According to rev-vdW-DF2, the reaction Ti(N(CH3)2)3(Cp)* → Ti(N(CH3)2)2(Cp)* + N(CH3)2* on Al-terminated γ-TiAl(110) has a stretched Ti-N bond length in the TS geometry (bond breaking) of 2.91 Å, an absolute value of the transition-state imaginary frequency, frozen slab of 42 cm⁻¹, a Bader charge on the adsorbate in the transition state (net) of -0.84 e and a ΔZPE‡ (forward) of 0.03 eV.
At the rev-vdW-DF2 level, the reaction Ti(N(CH3)2)Cl2* → TiCl2* + N(CH3)2* on Al-terminated Al3Ti(110) shows a stretched Ti-N bond length in the TS geometry (bond breaking) of 3.23 Å, an absolute value of the transition-state imaginary frequency, frozen slab of 145 cm⁻¹, a Bader charge on the adsorbate in the transition state (net) of -1.25 e and a ΔZPE‡ (forward) of -0.03 eV.
At the rev-vdW-DF2 level, the reaction Ti(CH3CH(CH3)O)(NH2)* → Ti(CH3CH(CH3)O)* + NH2* on N/Ti-terminated TiN(100) shows a stretched Ti-N bond length in the TS geometry (bond breaking) of 3.22 Å, an absolute value of the transition-state imaginary frequency, frozen slab of 78 cm⁻¹, a Bader charge on the adsorbate in the transition state (net) of -0.30 e and a ΔZPE‡ (forward) of -0.01 eV.